Calculated properties

When the ligand transfer F* + SiH2Cl2 → Cl* + SiH2FCl, which hands Cl to a top Zn atom (originally bonded to 4 F and 1 O) on fluorinated w-ZnO(10-10) (11.9 F/nm²) (surface area of 1.34 nm² per cell) is calculated with transition-state theory on r2SCAN+rVV10 (remark: this method missed its lab check on barriers; the surface is metastable, as it has a lower form), the base-10 logarithm of the forward rate per unoccupied site in s⁻¹, from the gas at 1 Torr, 150 °C is 1.4, the base-10 logarithm of the forward rate per unoccupied site in s⁻¹, from the gas at 1 Torr, 250 °C is 1.3, the base-10 logarithm of the forward rate per unoccupied site in s⁻¹, from the gas at 1 Torr, 350 °C is 1.3, the base-10 logarithm of the forward rate constant in s⁻¹ at 150 °C, with the adsorbed state as the initial state is 6.4, the base-10 logarithm of the forward rate constant in s⁻¹ at 250 °C, with the adsorbed state as the initial state is 7.4 and the base-10 logarithm of the forward rate constant in s⁻¹ at 350 °C, with the adsorbed state as the initial state is 8.1.
We ran r2SCAN on HSE06 geometries on a substitutional scandium impurity at the silicon site (Sc<sub>Si</sub>) in sinoite (Si<sub>2</sub>N<sub>2</sub>O) (charge 0, spin 1/2, about C1 symmetry, nucleus: Sc with 1 O at 1.87 Å and 4 N at 1.98 to 2.86 Å, part of the defect, 2.19 Å from the atom with the most spin) and found that its atomic spin population (Voronoi partitioning) is -0.012 electrons.
When a V_Si defect in the near-interface region of SiO<sub>2</sub>-on-Si<sub>0.75</sub>Ge<sub>0.25</sub>(110) with Si<sub>0.75</sub>Ge<sub>0.25</sub> pseudomorphically strained to Si (2.9 Å from interface 1 on the Si<sub>0.75</sub>Ge<sub>0.25</sub> side) is calculated with TASK (remark: one site in one model; includes a wider rearrangement of the stack; its rebonding leaves an atom further out short of a bond; the same calculation in HSE06 missed its lab check), the thermodynamic charge-state transition energy (0/-2) from the valence band top of Si<sub>0.75</sub>Ge<sub>0.25</sub> is 0.57 eV.
When an In atom (with a share of the trapped electrons; neighbours O at 2.14, 2.20 and 2.27 Å; nearest metal In at 2.84 Å; 3.62 Å from the defect) at interstitial H (charge -1; as a hydroxyl; nearest metals Zn at 2.5 Å, In at 2.7 Å, In at 2.8 Å, In at 3.0 Å and Zn at 3.1 Å) in amorphous In-Ga-Zn oxide (In:Ga:Zn = 2:1:2) is calculated with r2SCAN (remark: a learned potential made the glass; metals trap two of the electrons, and in HSE06 such forms are almost never as stable as charge +1; includes a lasting rearrangement of the glass), the number of s electrons gained within the atom's sphere on introducing the defect is 0.22.
When the reaction CHC* → CH* + C* on Sc/Si-terminated ScSi(010) (axes c < a < b) is calculated with harmonic transition-state theory on optB88-vdW//rev-vdW-DF2 (remark: the same calculation in rev-vdW-DF2 missed its lab check on barriers), the base-10 logarithm of the forward reaction rate constant in s⁻¹ at 200 °C is -4.7, the base-10 logarithm of the forward reaction rate constant in s⁻¹ at 300 °C is -1.6, the base-10 logarithm of the forward reaction rate constant in s⁻¹ at 400 °C is 0.6 and the log10 k<sub>b</sub> (s⁻¹ per site, unit coverages) at 300 °C is 3.9.
When a substitutional gadolinium impurity at the aluminum site (Gd<sub>Al</sub>) in cubic ordered Ga<sub>0.25</sub>Al<sub>0.75</sub>P (P-43m, #215) (ordered alloy, chemical potentials referenced to the elemental phases) is calculated with r2SCAN with HSE06 band edges (remark: the guest's 4f shell is frozen; not checked against measurements), the formation energy for E<sub>F</sub> in the middle of the band gap is 0.25 eV and the thermodynamically stable charge state at E<sub>F</sub> = E<sub>VBM</sub> + E<sub>g</sub>/2 is 0.00 e.
We ran G0W0@ωB97X-D3(BJ)//ωB97X-D3(BJ) on gaseous ZnFI (name: fluoroiodozinc) (remark: not checked against measurements) and found that its vertical ionization energy from occupied level 2 (counted from the HOMO, degenerate levels as one) is 12.2 eV, its vertical ionization energy from occupied level 3 (counted from the HOMO, degenerate levels as one) is 13.8 eV, its vertical ionization energy from occupied level 4 (counted from the HOMO, degenerate levels as one) is 14.5 eV, its vertical ionization energy from occupied level 5 (counted from the HOMO, degenerate levels as one) is 18.7 eV, its vertical ionization energy from occupied level 6 (counted from the HOMO, degenerate levels as one) is 18.9 eV and its vertical ionization energy from occupied level 7 (counted from the HOMO, degenerate levels as one) is 21.6 eV.
We ran r2SCAN on t-phase HfO<sub>2</sub> (space group P42/nmc) with 12.5 cation% Sc and 6.25 cation% Mo (zero external stress, random alloy modelled by one Hf<sub>26</sub>Sc<sub>4</sub>Mo<sub>2</sub>O<sub>64</sub> SQS) (remark: the same calculation in r2SCAN+rVV10 missed its lab check; the tetragonal cell is distorted, and is tetragonal only on average) and found that its ΔE relative to the polar Pca2_1 phase is 27.3 meV per formula unit.
We ran r2SCAN+rVV10 on a C atom (in a molecule with no bond to the surface; bonded to 3 H and Pt; one of 3 alike) of intact adsorbed Pt(MeCp)Me3 on NiAl(110) (clean surface) (surface coverage 1.08 nm⁻²) and found that its d(C–H) is 1.09 Å, its d(C–Pt) is 2.06 Å and its Δz above the uppermost heavy atom of the adsorbate-free surface is 6.5 Å.
When a Zn atom (bonded to 4 O; to 5 O without the defect; 3.97 Å from the defect) at interstitial H (charge -1; as H on metal; nearest metals Ga at 1.6 Å, Zn at 1.7 Å, Zn at 2.7 Å, Ga at 2.7 Å and Ga at 3.2 Å) in Ga-Zn-O in the amorphous phase (Ga:Zn at. ratio 1:1) is calculated with LAK on r2SCAN geometries (remark: such values missed their lab check; a learned potential made the glass; usually not the lowest form at this charge; includes a lasting rearrangement of the glass), the C_Q(⁶⁷Zn) is 15.0 MHz.
When the silicon–silicon complex (Si<sub>Hf</sub>–Si<sub>Hf</sub>) in tetragonal HfSiO<sub>4</sub> (I4<sub>1</sub>/amd, #141) (charge +2, spin 1, about C1 symmetry, nucleus: O with 1 Si at 1.63 Å and 2 Hf at 2.12 to 2.33 Å, 4.45 Å from the atom with the most spin) is calculated with PBEsol on HSE06 geometries, the ¹⁷O isotropic hyperfine coupling constant is -3.71 MHz, the anisotropic ¹⁷O hyperfine coupling constant b (A∥ = a + 2b) is -6.41 MHz, the oxygen-17 quadrupole coupling constant (QCC) is -2.24 MHz and the atomic spin population (Voronoi partitioning) is 0.080 electrons.
We ran PBE0-D3(BJ)//ωB97X-D3(BJ) on the gas-phase ligand exchange Rh(acac)(cod) + SiH(CH3)3 → RhH(cod) + Si(CH3)3(OC(CH3)(CHC(CH3)(O))) (acac: acetylacetonate, cod: 1,5-cyclooctadiene) (remark: not checked against measurements) and found that its reaction enthalpy ΔH<sub>r</sub> (298 K) is 127.2 kJ mol⁻¹.